Computed values

α-phase In2Se3 monolayer, at -2% biaxial strain, uniform polarization reversal at fixed lattice, starting with the fourfold metal below and sixfold above, s is the path length over all atoms by r2SCAN+rVV10 (remark: not checked against measurements) => electrostatic potential jump across the slab at s = 5.48 Å, top minus bottom vacuum 1.39 V